First-principles data

hybrid DFT (HSE06) predicts that oxygen-vacancy–hydrogen complex near the interface of an amorphous ZrO$_2$ film on amorphous Al$_2$O$_3$ (depth in a-Al$_2$O$_3$ = 0.1 Å, relative to interface 1) (remark: one site in one model; this method missed its lab check) has an isotropic Zr-91 hyperfine coupling of the atom with the most spin (charge state 0) of -42.1 MHz. DFT (r2SCAN) gives Os on C's site in ZrC [Fm-3m] (rich limits set by the pure elements or spontaneous vacancies, ignoring other compounds) (remark: not checked against measurements) a solution energy (Zr-rich, Os from bulk Os) of 6.17 eV and a solution energy (C-rich, Os from bulk Os) of 7.31 eV. harmonic transition-state theory on optB88-vdW//rev-vdW-DF2 gives the reaction Ir(acac)(CO)2* + H* → Ir(CO)2* + Hacac* on Ir(211) precovered with 5.5 H per nm² (1.82 nm² cell, Hacac: acetylacetone (enol), acac: acetylacetonate) (remark: the same calculation in rev-vdW-DF2 missed its lab check on clean surfaces' barriers; an adsorbed state may be short-lived; the barrier may be too low, as DFT didn't follow the whole path; DFT didn't follow the whole path; may be too fast, as any rise to the separated fragments isn't counted) a log10 of the forward rate constant in s⁻¹ (200 °C, per site at unit coverages) of 2.2, a log10 of the forward rate constant in s⁻¹ (300 °C, per site at unit coverages) of 4.1 and a log10 of the forward rate constant in s⁻¹ (400 °C, per site at unit coverages) of 5.5. r2SCAN with a full core hole gives an O atom (neighbours Ga at 1.83 Å (which has 5 O), Ga at 1.90 Å (5 O), Zn at 2.18 Å (6 O)) in non-crystalline Ga-Zn oxide of metal composition Ga:Zn = 1:1 (pristine, quenched model 4, 1 eV broadening, energies calibrated against the measured ZnO peak) (remark: not checked against measurements; a learned potential made the glass) a peak cross-section of the O K-edge absorption (1st of 2 peaks) of 1.24 Mb and a peak cross-section of the O K-edge absorption (2nd of 2 peaks) of 0.57 Mb. hybrid DFT (HSE06) gives a complex of a substitutional Ti impurity at the Ga site and a substitutional Li impurity at the Ga site in β-Ga$_2$O$_3$ (minimum-energy configuration at every charge state) (remark: not checked against measurements) a relaxation volume (charge -1, Fermi level at the valence band top) of 3.8 Å³, a relaxation volume (charge -1, Fermi level at the conduction band bottom) of -3.6 Å³, a slope of the formation energy with tensile biaxial strain in the (001) plane (charge -1, Fermi level at the valence band top) of -57 meV/% and a slope of the formation energy with tensile strain under uniaxial stress along [100] (charge -1, Fermi level at the valence band top) of -16 meV/%. DFT (r2SCAN) predicts that a complex of interstitial Li and a substitutional Li impurity at the Zn site in wurtzite ZnO (charge 0, Cs symmetry, local vibrational mode: the 5th highest of 8, shared by the defect's Li and Li, in a phonon gap) (remark: its lab check passed, but had no case like this; the structure may be metastable in r2SCAN) has a harmonic wavenumber of 352 cm-1 and a harmonic wavenumber (⁶Li in place of ⁷Li at both of the defect's Li) of 362 cm-1. HSE06 ΔSCF on r2SCAN+rVV10 geometries gives a B atom (in BF2; bonded to 2 F, and to 2 O of the surface) of reacted BF3 (split into BF2 (on Hf and O) and F (on Hf)) on clean (001) face of HfO$_2$ in the monoclinic phase (areal coverage of 0.95 per square nanometer) (remark: not checked against measurements; the surface is metastable, as it has a lower form; other products may be lower) a core-level B 1s binding-energy shift (relative to B bonded to 3 F in gaseous BF3) of -3.73 eV. r2SCAN-D4//ωB97X-D3(BJ) predicts that the pre-reactive complex for the protonolysis reaction Al(CH$_3$)$_2$Cl + CH$_3$SH → Al(CH$_3$S)(CH$_3$)Cl + CH$_4$ in the gas phase (singlet state) (remark: not checked against measurements) has an enthalpy at 298 K relative to the separated reactants of -73.1 kJ/mol. DFT (r2SCAN) predicts that an In atom (bonded to 6 O; 2.61 Å from the defect) at interstitial H (charge -1; as a hydroxyl; nearest metals In at 2.5 Å, In at 2.5 Å, Zn at 2.5 Å, In at 2.6 Å and In at 2.7 Å) in amorphous mixed oxide of indium, gallium and zinc in the atomic proportions 5:1:3 (remark: not checked against measurements; a learned potential made the glass; it may ionize in a larger cell; metals trap two of the electrons, and in HSE06 such forms are almost never as stable as charge +1; includes a lasting rearrangement of the glass; without the cell's charged background, about 0.2 eV higher per unit of positive charge; with the core hole its sign may differ) has an initial-state In 1s binding-energy shift (relative to its element's mean in the defect-free film) of 0.18 eV and an initial-state In 1s binding-energy shift (relative to the same atom without the defect) of 0.15 eV. HISS predicts that oxygen-vacancy–nitrogen complex near the interface of an amorphous HfO$_2$ film on amorphous In$_2$O$_3$ (depth in a-HfO$_2$ = 2.0 Å, relative to interface 1) (remark: one site in one model; a metastable level in HSE06; includes a wider rearrangement of the stack; the same calculation in HSE06 missed its lab check) has a transition level above valence band of amorphous In2O3 (+2/+1) of 2.57 eV. r2SCAN+rVV10 on r2SCAN geometries gives one impact of a neutral 25 eV Ar atom on unpassivated a-Al$_2$O$_3$ (impinging along the normal, 0.1 Å from the highest Al atom, its line 0.10 Å from an Al 0.5 Å down from the top and 1.69 Å from an O at the top, 0 K slab) (remark: not checked against measurements; one trajectory, not a mean; a learned potential made the glass) a lasting energy change (of the relaxed slab and whatever left it, at rest, over the untouched slab and the free projectile) of 0.43 eV. DFT (r2SCAN) predicts that a freestanding 0.67-nm-thick (010)-oriented thin film of NiSi [Pnma] (4 atomic planes, ordered array of 3.5 Cl adatoms per nm² on the upper surface, at 300 K, current flow in the [100] direction) (remark: not checked against measurements) has a ballistic conductance per width (Fermi level shifted by -0.2 eV) of 3.47 G₀/nm, a ballistic conductance per width (Fermi level shifted by -0.1 eV) of 3.80 G₀/nm, a ballistic conductance per width (Fermi level shifted by +0.1 eV) of 4.68 G₀/nm and a ballistic conductance per width (Fermi level shifted by +0.2 eV) of 5.25 G₀/nm.